crystal  space group  system  theory  remark  result
MgRuO4  Pnc2  neutral Mg vacancy, 24-atom cell  hybrid DFT (HSE06)  -  electronic density of states near the Fermi level (within about 0.4 eV) 0.184 states/eV per atom
trigonal Nb2W3Mo4  P-3m1  (11-20) slab, 8.9 Å thick  r2SCAN+SOC  -  electronic density of states near the Fermi level (within about 0.2 eV) 0.655 states/eV per atom
orthorhombic perovskite KNbO3  -  F_i (q = 0), 30-atom supercell, elemental reference states  DFT (LDA)  doubtful: it includes the strain energy of another functional's geometry  formation energy 0.21 eV
Tl2InTiCl6  R-3  Pt substituting for Ti, 1 in 4  DFT (r2SCAN)  -  energy of substitution 5.30 eV
monoclinic Si2GeO6  C2  -  DFT (r2SCAN)  -  mass density 3.204 g/cm3; mean NN distance 1.631 Å; cell parameter a 8.650 Å; cell parameter along the b axis 4.903 Å; lattice constant c 5.495 Å; interaxial angle β in the conventional cell 90.57 degrees
MgWO4  C2/c  sheet, 1 layer  OFR2  doubtful: it includes the strain energy of another functional's geometry  enthalpy of formation -2.39 eV per atom
CuC4N2H4Cl2  -  neutral C-on-N antisite in a sheet, 26-atom cell  TASK  -  total spin magnetic moment of the cell 1 μB; maximum spin magnetic moment on a single atom 0.572 μB
Ga3Al3N4As2  P3m1  neutral As vacancy (next to 3 Al and 1 Ga), 36-atom cell  HSEsol  -  electronic density of states near the Fermi level (within about 0.4 eV) 0.088 states/eV per atom
MoRu2Al  -  (110) surface slab, ca. 8 Å thick, outermost ruthenium exchanged for copper  DFT-PBEsol  -  mean NN distance 2.481 Å; vertical height h between the lowest and highest atoms 6.558 Å; substituent–host nearest-neighbor distance in the film 2.430 Å
rhombohedral Sb4SSeTe4  R3m  -  DFT (LDA)  -  calculated highest occupied to lowest unoccupied eigenvalue gap 0.000 eV
trigonal ScGa4AlN6  P3m1  V_N (q = 0) (site 4 of 6), 36-atom supercell, elemental reference states  DFT-PBEsol  -  formation energy 3.58 eV
CdZnS2  P-4m2  neutral S interstitial, 32-atom cell, from the pure elements  hybrid DFT (HSE06)  doubtful: it includes the strain energy of another functional's geometry  formation energy 1.90 eV
YbCo2  Fd-3m  neutral Co vacancy, 24-atom cell, Co-rich  MACE-MPA-0 (machine-learned potential)  -  formation energy 1.19 eV
monoclinic Ga2Al2PSbAs2  Pm  -  DFT-PBEsol  -  enthalpy of formation -0.30 eV per atom
tetragonal Hf2Zn  I4/mmm  (1 0 0) slab, 8.0 Å thick  DFT (r2SCAN)  -  mean NN distance 2.853 Å; separation of the film's two opposite outermost atomic planes 6.356 Å; minimum distance between any two atoms 2.834 Å
YZn2Ge2  Cmcm  (110) surface, 7.8 Å film  DFT (r2SCAN)  -  surface energy γ 1.14 J/m2